Nb4VIr5 (No. 123), (101) surface plane, 11.2 Å thin film
functional: HISS
remark: doubtful: it includes the strain energy of another functional's geometry
E_surf: 3.1 J m⁻²

Zr3Au2In (P4/mmm), (110) surface, 8.7 Å film
functional: PBEsol
density of states within about 0.2 eV of the Fermi energy: 1.052 states/eV per atom

Ti2BrCl3I2 (Pm)
functional: PBEsol+DMFT
remark: doubtful: the cells may differ in a second way, such as a distortion that only some of them made, so their differences needn't come from the stated change
calculated E_gap: 0.0 eV

HfS2 (No. 227), (001) surface plane, 10.2 Å thin film
functional: r²SCAN+D3(BJ)
electron affinity: 5.0 eV

Cd2Zn2Se3Te (No. 160), (11-20) surface plane, 10.5 Å thin film
functional: r2SCAN
calculated E_gap: 1.7 eV

Zr5Sc3Si (No. 42)
functional: HSE06
atomic volume: 22 Å3/atom

famatinite Cu3SbS4 (No. 121), titanium incorporated on the antimony sublattice (TiSb), site fraction 1/4
functional: r²SCAN+SOC
density of states within about 0.4 eV of the Fermi energy: 0.396 states/eV per atom

K2Pb2O3 (No. 199), chlorine incorporated on the oxygen sublattice (ClO), site fraction 1/12
functional: HSE06
remark: doubtful: it includes the strain energy of another functional's geometry
substitution energy E_sub: 1.2 eV

GdLa2O3 (No. 164), (10-10) surface plane, 12.2 Å thin film
functional: PBEsol
remark: doubtful: the result may have an error that comes from the set-up or the analysis
largest local spin magnetic moment μ_spin: 6.805 μB

half-Heusler NbCoGe, (110) surface plane, 14.0 Å thin film
functional: HSE06
ionization potential: 4.4 eV

Pt7Ni2 (P-31m), (11-20) surface, 9.4 Å film
functional: HSE06
calculated E_gap: 0.0 eV

PbSnRu2O6 (R3)
functional: r²SCAN+rVV10
density of states within about 0.4 eV of the Fermi energy: 0.427 states/eV per atom
degree of spin polarisation around E_F: -71.69 %
largest local spin magnetic moment μ_spin: 0.693 μB

Hf2Au3Cu (No. 99), (110) surface plane, 4.9 Å thin film
functional: PBEsol
remark: doubtful
density of states within about 0.2 eV of the Fermi energy: 0.372 states/eV per atom

MnFe5Ni (No. 160), cobalt incorporated on the iron sublattice (CoFe) (site 4 of 5), 20% Co doping
functional: MS0
density of states within about 0.4 eV of the Fermi energy: 0.843 states/eV per atom
degree of spin polarisation around E_F: -56.06 %
total magnetic moment per cell: 17.14 μB
largest local spin magnetic moment μ_spin: 3.332 μB

MgTl2ZnF6 (No. 123)
functional: PET-MAD-S 1.6 (machine-learned potential)
Hill shear modulus: 36.94 GPa
E_Hill: 95.85 GPa
second-order elastic constant C11: 130.0 GPa
second-order elastic constant C12: 51.40 GPa
second-order elastic constant C13: 55.34 GPa
second-order elastic constant C33: 125.5 GPa

SnTi2Se6 (No. 162)
functional: rev-vdW-DF2
bulk elastic modulus: 36 GPa